DFT results

formula  symmetry  functional  remark  net magnetization [μB per atom]
Zr6RuBi2  P-62m, No. 189  r2SCAN  -  0.0
Sc5In6  P4/mmm, No. 123  PBEsol  the magnetic order is undecided  0.0
SrPO3F  P21/c  HSE06  -  0.0
BaMg6Si2  P4/mmm, No. 123  r2SCAN  -  0.0
Na8Sr  I4/mmm  r2SCAN  -  0.0
Ca2PtO4  P-62m, No. 189  HSE06  -  0.0
NbCuGa2  P4/mmm, No. 123  r2SCAN+rVV10  -  0.0
Hg2Ge2AsP3  C2, No. 5  r2SCAN  -  0.0
HgS2  Pbca, No. 61  HSE06  -  0.0
Sc4Se2S3  C2/m, No. 12  r2SCAN  -  0.0
Al2GeS  I-42d, No. 122  rev-vdW-DF2  -  0.0
LiTa3O8  P2, No. 3  r2SCAN  -  0.0